{"compound": "Cd2MgS2Se", "space_group": "Imm2, no. 44", "system": "at a pressure of 3 GPa", "method": "DFT-PBEsol", "remark": "without LO-TO splitting", "highest optical phonon frequency at Γ [cm-1]": 366}
{"compound": "thortveitite-type Co2As2O7", "method": "PBEsol+DMFT", "largest screened d-shell local moment in the paramagnetic phase [μ_B]": 2.920, "largest instantaneous d-electron local moment [μ_B]": 2.936}